{"compound": "gas-phase EI fragmentation CF3CH=CF2 + e⁻ → [F]⁺ + CF2CHCF2 + 2e⁻", "system": "parent molecule: 1,1,3,3,3-pentafluoropropene", "method": "ωB97M-V//ωB97X-D3(BJ)", "thermochemical threshold energy at 0 K [eV]": 22.46}
{"compound": "production of NH2⁻ plus MoCl2 by dissociative attachment of a free electron to vapor-phase MoCl2(NH2)", "method": "B2GP-PLYP-D3(BJ)//ωB97X-D3(BJ)", "remark": "not checked against measurements", "thermochemical threshold energy at 0 K [eV]": 3.06}
{"compound": "gas-phase dissociative ionization e⁻ + HfPh(OMe)3 → Hf(OMe)3⁺ + Ph + 2 e⁻", "method": "B2GP-PLYP-D3(BJ)//ωB97X-D3(BJ)", "remark": "not checked against measurements", "thermochemical threshold energy at 0 K [eV]": 9.86}
{"compound": "gas-phase dissociative ionization e⁻ + GaCl(NEtMe) → GaCl + NEtMe⁺ (rearranged) + 2 e⁻", "method": "PBE0-D3(BJ)//ωB97X-D3(BJ)", "remark": "not checked against measurements", "thermochemical threshold energy at 0 K [eV]": 6.09}
{"compound": "As(SH)⁺ + SH⁻ channel in the electron-impact ion-pair dissociation of gas-phase As(SH)2", "method": "B2GP-PLYP-D3(BJ)//ωB97X-D3(BJ)", "remark": "not checked against measurements", "thermochemical threshold energy at 0 K [eV]": 8.46}
{"compound": "gas-phase negative ion formation via e⁻ + PtOCl2 → PtCl2 + O⁻", "method": "PBE0-D3(BJ)//ωB97X-D3(BJ)", "remark": "not checked against measurements; a ground state's spin is unsure", "thermochemical threshold energy at 0 K [eV]": 1.16}
{"compound": "gas-phase dissociative ionization e⁻ + nPrNH2 → C2H5 + CH2NH2⁺ + 2 e⁻", "system": "parent molecule: propylamine", "method": "ωB97M-V//ωB97X-D3(BJ)", "thermochemical threshold energy at 0 K [eV]": 9.64}
{"compound": "gas-phase dissociative ionization e⁻ + InMe2(nBu) → InMe2 + nBu⁺ (rearranged) + 2 e⁻", "method": "r2SCAN-D4//ωB97X-D3(BJ)", "remark": "not checked against measurements", "thermochemical threshold energy at 0 K [eV]": 9.35}
{"compound": "gas-phase negative ion formation via e⁻ + ReO3Br → ReO2Br + O⁻", "method": "ωB97M-V//ωB97X-D3(BJ)", "remark": "not checked against measurements", "thermochemical threshold energy at 0 K [eV]": 4.23}
{"compound": "gas-phase dissociative ionization e⁻ + SiCl2(OtBu) → SiCl2 + OtBu⁺ (rearranged) + 2 e⁻", "method": "r2SCAN-D4//ωB97X-D3(BJ)", "remark": "not checked against measurements", "thermochemical threshold energy at 0 K [eV]": 9.15}
{"compound": "In(O2CH) + rearranged O2CH⁺ + 2e⁻ channel in the electron ionization of gas-phase In(O2CH)2", "method": "CCSD(T)//ωB97X-D3(BJ)", "remark": "not checked against measurements", "thermochemical threshold energy at 0 K [eV]": 9.70}
{"compound": "gas-phase ion-pair dissociation e⁻ + NbF2 → NbF⁺ + F⁻ + e⁻", "method": "ωB97M-V//ωB97X-D3(BJ)", "remark": "not checked against measurements", "thermochemical threshold energy at 0 K [eV]": 10.45}